Li₂ThI₆ [P321, #150]; r²SCAN+rVV10; elastic shear modulus 9 GPa; E-modulus 24 GPa
Sr₂SiS₄ [P2₁/m, #11]; r²SCAN+rVV10; elastic shear modulus 21 GPa; E-modulus 54 GPa
NpCoC [P42/mmc]; r2SCAN meta-GGA; elastic shear modulus 49 GPa; E-modulus 128 GPa
Ti4PdZn [P4/mmm]; r²SCAN+rVV10; elastic shear modulus 61 GPa; E-modulus 159 GPa
Rb₃BaIn₂Hf₂SbO₁₂ [P3m1, #156]; DFT (PBEsol); elastic shear modulus 56 GPa; E-modulus 148 GPa
ScInS2 [R-3m]; r2SCAN meta-GGA; elastic shear modulus 30 GPa; E-modulus 75 GPa
HfZrFe2Ru2Si2 [P-4m2]; r2SCAN meta-GGA; elastic shear modulus 116 GPa; E-modulus 299 GPa
HfZnAlGe [Pmmm]; r2SCAN meta-GGA; elastic shear modulus 49 GPa; E-modulus 128 GPa
Y2Ru2In [P4/mbm]; r2SCAN meta-GGA; elastic shear modulus 34 GPa; E-modulus 92 GPa
MgZnAl2As2Te2 [Pmc21]; r2SCAN meta-GGA; elastic shear modulus 27 GPa; E-modulus 70 GPa
LiSrCaMg₂ScN₄ [P2₁/m, #11]; r2SCAN meta-GGA; elastic shear modulus 66 GPa; E-modulus 162 GPa
CuV2O6 [Pbcn]; r2SCAN meta-GGA; elastic shear modulus 29 GPa; E-modulus 74 GPa
NaGaSiO₄ [P6₃, #173]; r2SCAN meta-GGA; elastic shear modulus 35 GPa; E-modulus 87 GPa
TbThPd [P4₂/mcm, #132]; r2SCAN meta-GGA; elastic shear modulus 19 GPa; E-modulus 52 GPa
Al₅Mo₇N₁₄ [Cmcm, #63]; DFT (PBEsol); elastic shear modulus 202 GPa; E-modulus 490 GPa
ZnBeO₂ [Pna2₁, #33]; r2SCAN meta-GGA; elastic shear modulus 88 GPa; E-modulus 228 GPa